Calculated properties

Task: estimate the MN15-L result for Mg$_{2}$Pt$_{4}$AlSi$_{3}$ (P$\bar{4}$m2, No. 115).
Answer: electronic DOS in a window of about ±0.4 eV centered on the Fermi energy 0.388 states/eV per atom

Task: estimate the PBEsol result for a substitutional sulfur impurity at the oxygen site (S$_{\mathrm{O}}$) in La$_{5}$Si$_{3}$O (P6$_{3}$/mcm, No. 193) (substitution level 1/4).
Answer: electronic DOS in a window of about ±0.4 eV centered on the Fermi energy 0.720 states/eV per atom

Q: What does r²SCAN give for a substitutional gallium impurity at the zinc site (Ga$_{\mathrm{Zn}}$) (6-fold site) in CaZn$_{2}$ (P6$_{3}$/mmc, No. 194) (substitution level 1/24)?
A: The electronic DOS in a window of about ±0.4 eV centered on the Fermi energy is 0.405 states/eV per atom.

Task: estimate the PBEsol result for a substitutional silver impurity at the copper site (Ag$_{\mathrm{Cu}}$) (site 1 of 2) in Sr$_{2}$Cu$_{3}$O$_{5}$ (Cmmm, No. 65) (substitution level 1/12).
Answer: electronic DOS in a window of about ±0.4 eV centered on the Fermi energy 0.266 states/eV per atom

Q: What does r²SCAN give for Zr$_{3}$B$_{4}$ (Immm, No. 71)?
A: The a is 3.212 Å, the unit cell dimension b is 3.553 Å, the length of lattice vector c is 14.89 Å, the calculated density is 6.195 g/cm^3, the mean NN distance is 2.149 Å and the smallest interatomic separation is 1.855 Å.

Q: What does rev-vdW-DF2 give for a substitutional antimony impurity at the hafnium site (Sb$_{\mathrm{Hf}}$) in δ-HfN (substitution level 1/27)?
A: The electronic DOS in a window of about ±0.4 eV centered on the Fermi energy is 0.294 states/eV per atom.

Task: estimate the PBEsol result for Sb2STe2 (Cm).
Answer: calculated energy gap between occupied and unoccupied states 0.063 eV

Task: estimate the LDA result for PtNi$_{3}$Ge$_{4}$ (Pm, No. 6).
Answer: calculated electronic band gap 0.00 eV

Q: What does PBEsol+DMFT give for the (10-10) surface of Ni3Sn (P63/mmc) (4.5 Å film)?
A: The maximum dynamically screened moment of a d shell in the paramagnetic state is 0.373 μB, the maximum short-time (τ = 0) d-shell moment is 1.025 μB and the quasiparticle mass enhancement factor m*/m$_{b}$ is 2.042.

Q: What does r²SCAN give for TiRuPtAl (P4mm)?
A: The electronic DOS in a window of about ±0.4 eV centered on the Fermi energy is 0.532 states/eV per atom.

Q: What does r²SCAN give for Ti$_{4}$SiBi$_{2}$ (101) (I4/mcm, No. 140) (film thickness 8.9 Å)?
A: The mean NN distance is 2.602 Å, the slab thickness between the outermost nuclei is 7.822 Å and the smallest interatomic separation is 2.449 Å.

Q: What does r²SCAN give for a substitutional gold impurity at the iridium site (Au$_{\mathrm{Ir}}$) in HfIrAl$_{2}$ (Cmcm, No. 63) (substitution level 1/8)?
A: The electronic DOS in a window of about ±0.4 eV centered on the Fermi energy is 0.354 states/eV per atom.